Computed values

Task: estimate the r²SCAN result for VCoSb (space group F-43m).
Answer: average volume per atom 16.4 Å³/atom

Task: estimate the r²SCAN+rVV10 result for the scandium rhenium antimonide Sc<sub>6</sub>ReSb<sub>2</sub> (space group P-62m).
Answer: enthalpy of formation -0.68 eV per atom

Q: What does r²SCAN give for ordered Cu<sub>2</sub>Cd<sub>0.5</sub>Zn<sub>0.5</sub>SiS<sub>4</sub> (space group P-42m)?
A: The enthalpy of formation is -0.65 eV per atom.

Task: estimate the r²SCAN+rVV10 result for the titanium chromium germanide Ti<sub>3</sub>Cr<sub>2</sub>Ge<sub>3</sub> (space group P6<sub>3</sub>/mcm) (no spin).
Answer: average volume per atom 14.2 Å³/atom

Q: What does r²SCAN give for O<sub>i</sub> in Ti<sub>3</sub>MoRe<sub>2</sub> intermetallic (space group Cmmm)?
A: The binding energy for single-O insertion is 3.92 eV, the V(host + one O atom) − V(host) is 6.2 Å^3 and the net cell magnetic moment change ΔM for one added O atom is 0.00 Bohr magnetons.

Q: What does r²SCANh give for Ba8CaSn7O16 (space group P1)?
A: The computed energy gap is 2.29 eV.

Task: estimate the r²SCAN+rVV10, averaged at 300 K result for ordered Ga<sub>1.5</sub>Al<sub>0.5</sub>O<sub>3</sub> (space group R-3).
Answer: ⟨m<sub>h</sub>*⟩ 2.29 m₀

Q: What does r²SCAN give for Sr<sub>2</sub>Na<sub>3</sub>SbO<sub>6</sub> (space group C2/m)?
A: The enthalpy of formation is -2.20 eV per atom.

Task: estimate the r²SCAN result for chalcopyrite CaGeN<sub>2</sub>.
Answer: net magnetic moment μ 0.00 Bohr magnetons per atom

Task: estimate the r²SCAN result for the (001) surface of FeCo5Ga6 (space group Immm).
Answer: non-dissociative H<sub>2</sub> adsorption energy with the r2SCAN functional -0.57 eV

Task: estimate the r²SCAN result for FeB-type PtNd.
Answer: G-modulus 32 GPa and E 86 GPa

Q: What does r²SCAN+rVV10 give for the scandium vanadium oxide Sc<sub>3</sub>VO<sub>6</sub> (space group R-3)?
A: The enthalpy of formation is -3.60 eV per atom.

Q: What does r²SCAN, averaged at 300 K, over all directions give for Tl3TaSe4 (space group I-43m)?
A: The ⟨m<sub>h</sub>*⟩ is 0.95 m₀.

Q: What does r²SCAN give for TcPt<sub>2</sub> intermetallic (space group Immm) (remark: the magnetic order is undecided)?
A: The net magnetic moment μ is 0.00 Bohr magnetons per atom.

Task: estimate the r²SCAN result for Fe<sub>53</sub>Au intermetallic (space group R32).
Answer: largest local moment 2.97 Bohr magnetons, magnetization 2.58 T, magnitude of the spin polarization at the Fermi level 65 % and magnetic energy difference ΔE = E<sub>other</sub> − E<sub>FM</sub> (lowest-energy other order) 41 meV per magnetic atom

Task: estimate the r²SCAN result for the (0001) face of RuIr intermetallic (space group P-6m2).
Answer: E<sub>ads</sub> of H<sub>2</sub>O (r2SCAN) -0.61 eV, E<sub>ads</sub> of NH<sub>3</sub> (r2SCAN) -1.14 eV and r2SCAN adsorption energy difference (H<sub>2</sub>O minus NH<sub>3</sub>) 0.537 eV